DFT results

Within rev-vdW-DF2, the surface reaction N2H4(ads) + F(ads) → NH2NH(ads) + HF(ads) on Mo(321) bearing 10.8 preadsorbed F per nm² (1.11 nm² cell) (remark: not checked against measurements; the layer rearranges into a higher form than its reference, and a lower one may exist) is found to have a reaction energy for separately adsorbed reactants and products of 0.38 eV. SiH3Cl* dissociation to SiH3* + Cl* on the (111) face of Si-terminated NiSi2 carrying 5.2 CH2CHCH2 per nm² (1.15 nm² cell) was studied in RPBE//rev-vdW-DF2 (remark: not checked against measurements; the surface itself rearranges; the layer has a lower arrangement that the search missed; the search may have missed a lower arrangement of the layer), where its reaction energy for separately adsorbed reactants and products equals 0.64 eV. the reaction Al(CH3)2(Cp)* → Al(CH3)2* + (Cp)* on Al/Cu-terminated η2-CuAl(001) (axes b < c < a) was studied in r2SCAN+rVV10//rev-vdW-DF2 (remark: this method puts whole depositions too far uphill), where its reaction energy for separately adsorbed reactants and products equals -0.18 eV. The reaction O-H* + O-BF2* → (O)2BF* + HF (later ligand exchange; following O-H* + BF3 → O-BF2* + HF; the grafted B is bonded to one O and one OH of the surface) on amorphous SiO2 with a surface OH density of 4.1 nm⁻² (1.45 nm² cell) was studied in rev-vdW-DF2//r2SCAN+rVV10 (remark: not checked against measurements; one patch of a glass that a learned potential made), where its ΔE_rxn (to separated products) equals 0.75 eV, its ΔEr (to separated products, best site found) equals 0.55 eV, its reaction energy to the adsorbed products, before desorption equals 0.43 eV and its ΔE_des (gaseous product) equals 0.32 eV. Within optB88-vdW//rev-vdW-DF2, CH3CH(CH3)NC(CH3)N* → CH3C(CH3)NC(CH3)N* + H* on Al-precovered Al/Ni-terminated NiAl(110) (12.8 Al/nm²) (0.94 nm² cell) (remark: not checked against measurements; the surface itself rearranges) is found to have a reaction energy for separately adsorbed reactants and products of 1.06 eV. Within r2SCAN+rVV10//rev-vdW-DF2, the Cp_ad → CHCHCHCHCH_ad reaction on the (100) face of Ir (remark: not checked against measurements) is found to have a reaction energy for separately adsorbed reactants and products of 0.29 eV. Within PBE0-D3(BJ) on r2SCAN+rVV10 geometries, the reaction Si-O + HCl → Si-Cl + H-O of one molecule with one Si-O bond in amorphous La2Si2O7 (at one 1.61 Å bond picked for a low transition state, with the attacked Si bonded to 4 O, and the leaving O to 1 Si and 2 La at angles of 99° and 109° to the bond) (remark: the same calculation in r2SCAN+rVV10 missed its lab check on reaction energies; a learned potential made the glass; other bonds change too; the search is unsure in glasses with a metal; the molecule falls apart with no barrier; the attacked bond doesn't fully break; includes a lasting rearrangement of the glass) is found to have a product-state energy with the free molecule plus empty glass as the zero of energy (negative = more stable) of -0.15 eV. the reaction Pt(CH2CHCH2)* + O* → Pt(CH2CCH2)* + OH* on the Pt(111) surface was studied in rev-vdW-DF2 (remark: this method puts whole depositions too far uphill), where its reaction energy for separately adsorbed reactants and products equals 0.30 eV. Within rev-vdW-DF2, the CHNH* → CNH* + H* step on Al-terminated D0₂₃-ZrAl3(110) (remark: not checked against measurements) is found to have a reaction energy for separately adsorbed reactants and products of 0.75 eV. Within RPBE//r2SCAN+rVV10, the reaction C(CH3)3* → H* + CH2C(CH3)2(g) (β-hydride elimination; the group's β H atom goes to the As atom that bore the alkyl) at the two atoms of one dimer (As-C(CH3)3 and bare As) on otherwise clean GaAs(001)-β2(2×4) (the dimer is a top one, 2.55 nm² cell) (remark: not checked against measurements; other bonds change too; the surface rearranged as it relaxed) is found to have a reaction energy including product desorption of 0.64 eV, a reaction energy to the adsorbed products, before desorption of 0.82 eV and an energy required to desorb the gaseous product of -0.18 eV. Within r2SCAN+rVV10, the reaction Zr-O + NH3 → Zr-NH2 + H-O of one molecule with one Zr-O bond in amorphous ZrSiO4 (at one 2.19 Å bond picked as typical, with the attacked Zr bonded to 7 O, and the leaving O to 1 Si and 2 Zr at angles of 102° and 105° to the bond) (remark: this method missed its lab check on reaction energies; a learned potential made the glass; other bonds change too; the search is unsure in glasses with a metal; includes a lasting rearrangement of the glass) is found to have a product-state energy with the free molecule plus empty glass as the zero of energy (negative = more stable) of 0.51 eV. the reaction Rh(cod)(Cp)* + O* → Rh(Cp)* + cyclo[CH(O)CH2CH2CHCHCH2CH2CH]* on Rh(100) (cod: 1,5-cyclooctadiene) was studied in optB88-vdW//rev-vdW-DF2 (remark: this method puts whole depositions too far uphill), where its reaction energy for separately adsorbed reactants and products equals -1.34 eV. Within rev-vdW-DF2, Ni(PF3)3* → Ni(PF3)2* + PF3* on the Ni/Si-terminated NiSi(010) surface (b < a < c) (remark: this method puts whole depositions too far uphill; the surface itself rearranges) is found to have a reaction energy for separately adsorbed reactants and products of -0.53 eV. Within r2SCAN+rVV10//rev-vdW-DF2, the CH3O* + NH3* → CH3OH* + NH2* step on the (100) surface of HfN with mixed Hf/N termination (remark: not checked against measurements) is found to have a reaction energy for separately adsorbed reactants and products of 0.97 eV. the reaction NO* → N* + O* on Al/Cu-terminated θ-CuAl2(101) was studied in optB88-vdW//rev-vdW-DF2 (remark: not checked against measurements; the surface itself rearranges), where its reaction energy for separately adsorbed reactants and products equals -3.38 eV. Within r2SCAN+rVV10, the reaction C-C + HBr → C-Br + H-C of one molecule with one C-C bond in hydrogenated amorphous carbon (a-C:H, 36 at.% H, C96H54 cell) (at one 1.57 Å bond picked as typical, with the attacked C bonded to 1 H and 3 C, and the leaving C to 4 C at angles of 98°, 104° and 121° to the bond) (remark: this method missed its lab check on reaction energies; the glass is a bond-switching model; the product is barely a minimum) is found to have a product-state energy with the free molecule plus empty glass as the zero of energy (negative = more stable) of 4.10 eV.